[optB88-vdW] Cr5B3 (I4/mcm, #140): DOS within ~0.4 eV of EF = 0.804 states/eV per atom